RPBE run on Σ9 (7 7 10)/(-1 -1 14)[1-10] asymmetric tilt grain boundary in bcc Mo (remark: not checked against measurements) finished: work of separation per unit area = 3.81 J/m²
PBEsol run on polar orthorhombic (Pca2_1) ZrO2, Y on 6.25% of cation sites, Si on 3.12% of cation sites, compensating O vacancies on 1.56% of O sites, stress-free, one Zr29Y2SiO63 SQS, homogeneous ferroelectric reversal along the tetragonal-mediated path (remark: the same calculation in r2SCAN+rVV10 missed its lab check; real films switch at far lower fields) finished: intrinsic switching field from the maximum slope of the energy path, forward = 12.3 MV/cm, E_c (intrinsic, max. path slope, backward) = 10.2 MV/cm
r2SCAN+SOC run on β-WB (Cmcm), r2SCAN structure, axes c < a < b finished: Sharvin conductance per unit area through the (111) plane = 1.03 ×10¹⁵ S/m²
RPBE on rescaled r2SCAN geometries run on Cu (Fm-3m), freestanding 0.57-nm-diameter nanowire oriented along the [111] direction, 14 atoms per period (remark: this method missed its lab check on elements' work functions) finished: work function = 4.07 eV
optB88-vdW//PBE0-D3(BJ) run on gas-phase reaction Al(CH2CHCH2)(C2H5)2 → Al(C2H5)2 + CH2CHCH2 (remark: not checked against measurements) finished: Δ_rH(298 K) = 268.4 kJ mol⁻¹
LAK with a full core hole on r2SCAN geometries run on amorphous InGaZnO4 of low density (5.53 g/cm³), O atom (neighbours Ga at 1.85 Å (which has 4 O), Zn at 1.94 Å (5 O), In at 2.13 Å (6 O)), defect-free, quenched sample 1, 1 eV broadening, energy scale calibrated to ZnO's measured peak (remark: such values missed their lab check; a learned potential made the glass) finished: O K-edge absorption threshold (taken at a cross-section of 0.25 Mb) = 531.71 eV, O K-edge XAS intensity-weighted average energy (IWAE, 528–548 eV) = 538.27 eV, energy position of peak 1 of 2 in the O K-edge X-ray absorption near-edge structure = 534.4 eV, photon energy of O K-edge absorption peak 2 of 2 = 537.7 eV
transition-state theory on r2SCAN+rVV10 run on amorphous SiO2 with 4.1 OH per nm², reaction O-H* + Hf(MeCp)2Me2 → O-Hf(MeCp)2Me* + CH4 (Hf(MeCp)2Me2 = dimethylbis(methylcyclopentadienyl)hafnium) at a full inhibitor layer of (dimethylamino)trimethylsilane (bound by SiMe3(NMe2) + H* → SiC3H9* + C2H7N; 2.8 per nm²), 1.45 nm² cell, gas at 10 Pa (remark: not checked against measurements; from a constrained structure, not a true saddle; one patch of a glass that a learned potential made; the slab has a lower form; with estimated vibrations) finished: Arrhenius activation energy for reaction from the adsorbed state (250 °C) = 2.29 eV, log10 of the pre-exponential factor for the reaction from the adsorbed state in s⁻¹ at 250 °C = 12.2, log10[k(250 °C)/s⁻¹] for the adsorbed precursor state reacting = -9.9, log10 of the reaction probability at 250 °C = -23.3
r2SCAN run on ZnTe (F-43m), coherent twin boundary on (111), a rotation twin, under 3% tensile strain along the plane's normal, counting the work against that constant stress (remark: not checked against measurements) finished: fault energy per unit area = 7.4 mJ/m²
r2SCAN run on defect complex of W_Ga and F near the interface of amorphous Al2O3 on amorphous InGaZnO4, 6.7 Å deep in a-InGaZnO4, measured from interface 1 (remark: one site in one model; includes a wider rearrangement of the stack; not checked against measurements) finished: passivation reaction energy referenced to F2 molecules, with the Fermi level at mid-gap of amorphous InGaZnO4 (negative = exothermic) = -2.59 eV, DFT reaction energy of HF passivation with 1/2 H2 by-product, E_F at mid-gap in amorphous InGaZnO4 (negative values exothermic) = 0.23 eV
ωB97M-V/SMD//B3LYP-D4 run on breaking of the Ga–N bond in the GaN model compound Ga(OH)2(H2O)-NHGa(OH)2(H2O) by ethanoic acid under aqueous conditions, pathway with the entering group first bound to the metal, at 1 M etchant with 3 more explicit waters (remark: this method missed its lab check; the metal has fewer neighbors than in many solids, so may react far more easily than its film; the metal may hold too few waters; ωB97M-V's barriers on metals are below measured ones; forms with a further bridge, which can be much lower, were left out) finished: ΔG‡ component at 25 °C from the electronic energy in vacuum = 36.1 kJ mol⁻¹, implicit-solvent correction to the activation free energy at 25 °C = 19.8 kJ mol⁻¹, vibrational zero-point term in the activation Gibbs energy at T = 25 °C = -8.9 kJ mol⁻¹, thermal enthalpy contribution to the Gibbs free energy of activation at 25 °C = -1.9 kJ mol⁻¹, entropic contribution (−TΔS‡) to the Gibbs free energy of activation at 25 °C = 2.9 kJ mol⁻¹
HSE06 run on beta-Ga2O3 (C2/m), F on O's site next to N on O's site, charge +1, spin 1/2, on the O site with 3 Ga at a mean 1.91 Å and the O site with 3 Ga at a mean 1.87 Å, about C1 symmetry, nucleus: O with 3 Ga at 1.80 to 1.97 Å, 2.88 Å from the atom with the most spin finished: l = 1 component of the spin population in the atom's PAW sphere = 0.023 electrons
r2SCAN+rVV10//rev-vdW-DF2 run on decomposition of adsorbed CHNCH to adsorbed HCN and adsorbed CH on Al/Co-terminated CoAl(110) (remark: the same calculation in rev-vdW-DF2 missed its lab check; the energy of spin polarization is rev-vdW-DF2's; the slab's lower magnetic state isn't used) finished: forward barrier E_a,fwd, referenced to the adsorbed reactant = 0.46 eV
PBE0-D3(BJ)/SMD//B3LYP-D4 run on conversion of Si(NH2)2(SiH3)(NHSiH3) and H2O to SiH3(NH2) and Si(OH)(NH2)2(SiH3) in an aqueous medium, 1 M undissociated species in pure water, implicit solvent only (remark: checked against only a few measurements) finished: change in Gibbs energy on reaction at 25 °C = -36.5 kJ mol⁻¹
r2SCAN + one-dimensional multiphonon theory with HSE06 coupling run on GaAs, V_As, M_tot = 0 μ_B at q = +1, M_tot = 1 μ_B at q = 0 (remark: one charge is never the lowest (negative U); the carrier changes its orbital on the way; from an extrapolated curve; such values missed their lab check badly, and real capture can be far faster) finished: direct multiphonon electron capture cross-section at 300 K, charge state +1 = 4.9e-15 cm²
rev-vdW-DF2//r2SCAN+rVV10 run on aminated m-HfO2(001) surface with 3.8 bridging NH2 and 3.8 bridging OH groups per nm², following uptake of 3.8 HCl molecules per nm², removal of one surface atom as H2O(g), 1.05 nm² supercell (remark: not checked against measurements; a rebuilt layer, which a real surface needn't reach; an upper bound; the starting surface has a lower form) finished: energy cost of removal at the easiest site found, with any ligands abstracted from the surface = 2.10 eV
scalar-relativistic r2SCAN run on an isolated pair of neutral Na and Si atoms, lowest electronic state found, positive if the Si end is positive finished: μ(R = 0.1 Å) = 2.65 D, μ(R = 0.125 Å) = 2.31 D, μ(R = 0.15 Å) = 1.97 D, μ(R = 0.2 Å) = 1.46 D, μ(R = 0.25 Å) = 1.19 D, μ(R = 0.3 Å) = 1.10 D